ordered InP0.6Sb0.4 (space group Cm, #8), neutral antisite P on the In sublattice (site 5 of 5), 30-atom supercell; DFT (r2SCAN); mean outward shift of the defect site's first shell of neighbours -0.119 Å; largest shift of a host atom 0.320 Å
MgSnAs2 (space group R3m), (11-20) surface, 8.7 Å film; RPBE; electron affinity 4.3 eV
ordered Sn0.5Si0.5O2 (space group Cmmm, #65); DFT (PBEsol); lattice constant a 6.278 Å; lattice constant b 6.436 Å; lattice constant c 2.956 Å; density 5.860 g/cm³; mean distance to the nearest neighbour 1.844 Å; shortest distance between two atoms 1.770 Å
ordered Hf0.75Ti0.25Si0.5Ge0.5 (space group Fmmm, #69); DFT (PBE); volume 18 Å³ per atom
nitratine (NaNO3) (space group R-3c, #167), Hg-on-Na substitution, 1/8 substitution; DFT (r2SCAN) (remark: doubtful); substitution energy 4.6 eV
Sb2Se3 (space group Pnma, #62), sheet, 2 ML; r²SCAN+D3(BJ) (remark: doubtful); electron effective mass 0.20 electron masses
Rb3Cr2Cl9 (space group P63/mmc, #194); LDA+U; largest spin moment on one atom 2.769 μB
Al6AsP5 (space group Cm); PET-OMat-S (machine-learned potential); longitudinal speed of sound in a polycrystal 7.446 km/s; transverse speed of sound in a polycrystal 4.240 km/s; elastic Debye temperature 506.3 K